crystal & case & theory & remark & C11 [GPa] & C12 [GPa] & C13 [GPa] & C33 [GPa] & C44 [GPa] \\
\hline
Cd-substituted wurtzite ZnO (8.33% cation-site substitution) & (0001) film, biaxial strain ε = -3%, one Zn44Cd4O48 quasirandom cell, no domain walls & DFT (PBEsol) & not checked against measurements; the gap is narrow, which makes responses unsure & 196 & 129 & 123 & 265 & 28 \\